- Cu12Sc in I4/mmm: r²SCAN CIELAB lightness L* 81, CIE a* 3, color parameter b* 0.00, C* 3
- NaGe(CO3)(PO4) in P21/m: r²SCAN electron effective mass me* along the b direction 0.55 m_0, electron effective mass at 5° from the c axis 0.73 m_0, electron effective mass at 5° from the normal to the bc plane 0.95 m_0
- Bi3Pd2 in R-3c: r2SCAN+rVV10 ⟨V_Bader⟩(Pd) 20.1 Å³, ⟨V_Bader⟩(Bi) 28.4 Å³
- GaNi4Ti3 in P4/mmm: r²SCAN Ga 4p orbital occupancy per atom 2.8, occupied Ga 4p band centre relative to EF -3.72 eV